Cd₄PdY (space group #216) was studied in r²SCAN, where its density of states within about 0.2 eV of the Fermi level equals 0.621 states/eV per atom, its Drude plasma energy (mean over directions) equals 3.587 eV and its resistivity times mean free path, ρλ (mean over directions) equals 15.80 10⁻¹⁶ Ω m².

Sn₃ZrS₈ (space group #166) was studied in HSE06+D3(BJ), where its calculated band gap equals 1.22 eV.

ordered In₀.₇₅Ga₀.₂₅Se₀.₅S₀.₅ (space group #160) (under biaxial strain of +2% in the (0001) plane, other dimensions fixed) was studied in PBEsol+D3, where its energy relative to the unstrained cell equals 6.779 meV/atom and its mean in-plane stress, positive in tension equals 1.982 GPa.

Experimentally, unstrained KH (cubic, Fm-3m) has a refractive index of 1.453 (at 589 nm). Within r2SCAN+D4, CsCl-type potassium hydride (space group #221) (+1.2% equibiaxial strain in (001)) is found to have a lowest optical phonon at the zone centre (negative if imaginary) of 424.9 cm⁻¹, a mean electronic relative permittivity of 2.889, a long-wavelength refractive index (mean over directions) of 1.700 and a birefringence (extraordinary less ordinary index) of -0.004.

ordered GaTe₀.₅Se₀.₅ (space group #160) was studied in optB88-vdW, where its energy of formation equals -0.48 eV per atom.

CrZrN (space group #129) was studied in SCAN, where its density of states within about 0.2 eV of the Fermi level equals 0.537 states/eV per atom.

GaV₂Ta (space group #123) was studied in MS-PBEl, where its energy of formation equals -0.19 eV per atom.

Within MACE-MPA-0 (machine-learned potential), In₃HfN₄ (space group #221) is found to have a lowest optical phonon at the zone centre (negative if imaginary) of 65.51 cm⁻¹.

Within AM05, inverse perovskite PbSr₃O (+1% equibiaxial strain in (110)) is found to have a lowest optical phonon at the zone centre (negative if imaginary) of 64.50 cm⁻¹.

CsGeSbI₆ (space group #149) (pressurized to 4 GPa) was studied in LAK, where its volume equals 41.3 Å³ per atom.

Within MACE-MPA-0 (machine-learned potential), Ga4AsSb3 (space group R3m) (remark: without LO-TO splitting) is found to have a top optical phonon of 227 cm⁻¹.

Within vdW-DF3-opt1, CdNa₂GeSe₃S (space group #8) is found to have a mean electron mass of 0.41 electron masses.